Task: estimate the transition-state theory on PBEsol with r²SCAN+rVV10's prefactor result for a single Na adatom on Cu(111) (remark: the same calculation in r2SCAN+rVV10 missed its lab check on barriers; a barrier under about 0.01 eV isn't resolved; only a scale, as the barrier is under 3 kT).
Answer: adatom hop rate per path along the easy diffusion direction at 25 °C 7e+11 s⁻¹, adatom hop rate per path along the easy diffusion direction at 100 °C 7.3e+11 s⁻¹, adatom hop rate per path along the easy diffusion direction at 250 °C 7.7e+11 s⁻¹ and adatom hop rate per path along the easy diffusion direction at 400 °C 8e+11 s⁻¹

Task: estimate the transition-state theory on r²SCAN+rVV10 result for a Si adatom on Pt(100) (remark: this method missed its lab check on barriers).
Answer: adatom hop rate per path along the easy diffusion direction at 25 °C 1.7e-14 s⁻¹, adatom hop rate per path along the easy diffusion direction at 100 °C 3.9e-09 s⁻¹, adatom hop rate per path along the easy diffusion direction at 250 °C 0.0051 s⁻¹ and adatom hop rate per path along the easy diffusion direction at 400 °C 13 s⁻¹